DFT results

The reaction O-H* + Ru(EtCp)2 → O-Ru(EtCp)* + EtCpH (Ru(EtCp)2 = bis(ethylcyclopentadienyl)ruthenium) at a full inhibitor layer of 1,3-dimethylimidazol-2-ylidene (bound by IMe + H* → C5H9N2*; 0.7 per nm²) on a-SiO$_2$ with an OH site density of 4.1 sites/nm² (1.45 nm² cell, gas at 10 Pa) was studied in transition-state theory on r2SCAN+rVV10 (remark: not checked against measurements; one patch of a glass that a learned potential made; the slab has a lower form; with estimated vibrations), where its 250 °C desorption rate constant of the gaseous product, as log10(k/s⁻¹) equals 3.5.